| Crystal | Symmetry | Method | Bulk modulus B [GPa] |
|---|---|---|---|
| clinopyroxene CaCoSi2O6 | - | r2SCAN+U | 119 |
| AgCuSe2 | C2/m | r2SCAN+rVV10 | 48 |
| CaIr2P2 | P3221 | r2SCAN | 149 |
| Ca2PtZn | Amm2 | r2SCAN | 49 |
| K2NaTiOF5 | I4mm | r2SCAN | 50 |
| Cu3AsSe4 | Pmn21 | r2SCAN | 68 |
| Y3Te2 | R-3m | r2SCAN | 55 |
| BaPtAs2 | Cmcm | r2SCAN+rVV10 | 83 |